crystal; space group; functional; remark; result
hexagonal BaAgSb(0001) deposited on rhombohedral Al2O3(0001); -; r²SCAN+rVV10 with HSE06 band edges; -; "valence band offset (BaAgSb relative to Al2O3) 5.55 eV; conduction band offset (BaAgSb relative to Al2O3) -2.29 eV"
bilayer with GeI2 on top of MoSi2N4; -; r²SCAN+rVV10 with HSE06 band edges; -; conduction band offset (GeI2 relative to MoSi2N4) 0.0101 eV
cubic SnTe(111) deposited on hexagonal Si3N4(10-10); -; r²SCAN+rVV10 with HSE06 band edges; -; "valence band offset (SnTe relative to Si3N4) 2.41 eV; conduction band offset (SnTe relative to Si3N4) -3.12 eV"
trigonal Ge2As2Te5(0001) with a rhombohedral CdCN2(01-12) overlayer; -; r²SCAN+rVV10; -; "ideal work of separation (W_sep) 0.411 J/m2; shortest nearest-neighbor distance across the interface 3.17 Å; interface dipole potential step ΔV 0.320 eV"
Fm-3m KI(110) on P63mc CdSe(11-20); -; r²SCAN+rVV10 with HSE06 band edges; -; "valence band offset (KI relative to CdSe) -0.872 eV; conduction band offset (KI relative to CdSe) 2.38 eV"
PbGa2O4; Ama2; HSE06 with spin-orbit coupling where it matters, at 300 K; -; electron density-of-states effective mass (HSE06) 1.13 mₑ
monoclinic SrAl4O7(100) with a rhombohedral Sb2TeSe2(0001) overlayer; -; r²SCAN+rVV10; -; "ideal work of separation (W_sep) 0.318 J/m2; shortest nearest-neighbor distance across the interface 3.08 Å; interface dipole potential step ΔV 0.0773 eV"
orthorhombic RuP2(101) with a hexagonal PtSn(10-11) overlayer; -; r²SCAN+rVV10; -; "shortest nearest-neighbor distance across the interface 2.23 Å; interface dipole potential step ΔV -0.277 eV"
cubic K2PtCl6(100) with a cubic TiRu(100) overlayer; -; r²SCAN+rVV10; -; "shortest nearest-neighbor distance across the interface 2.35 Å; interface dipole potential step ΔV 0.0835 eV"
Fm-3m Na2O(111) on Fm-3m CaF2(111); -; r²SCAN+rVV10 with HSE06 band edges; -; "valence band offset (Na2O relative to CaF2) 4.13 eV; conduction band offset (Na2O relative to CaF2) -1.77 eV"
bcc Nb(110)/orthorhombic Ca2Sn(100) interface; -; r²SCAN+rVV10 with HSE06 band edges; this method failed a lab check: a barrier's change between two metals on one substrate; "ΦBn 0.0476 eV; ΦBp 0.332 eV"
tetragonal SrS2(001) deposited on hexagonal SrCuAs(10-10), lattice match 2; -; r²SCAN+rVV10 with HSE06 band edges; -; "valence band offset (SrS2 relative to SrCuAs) -1.69 eV; conduction band offset (SrS2 relative to SrCuAs) 0.163 eV"
trigonal SiO2(01-11) with a hexagonal Re(0001) overlayer; -; r²SCAN+rVV10; this method failed a lab check: work of separation; ideal work of separation (W_sep) 1.54 J/m2
hexagonal Nb3Se4(11-20) with a monoclinic Ir4Si5(001) overlayer; -; r²SCAN+rVV10; -; "ideal work of separation (W_sep) 1.46 J/m2; shortest nearest-neighbor distance across the interface 2.47 Å; contact potential difference (CPD) -0.0479 eV"
a-Hf0.7Sc0.3O1.35N0.34–GaN interface; -; dielectric-dependent PBE0; a learned potential made the glass; theoretical band-gap energy of the gate insulator 4.58 eV
cubic ZrO2(111) with an α2-Ti3Al(0001) overlayer; -; r²SCAN+rVV10; -; "shortest nearest-neighbor distance across the interface 1.93 Å; interface dipole potential step ΔV 0.855 eV"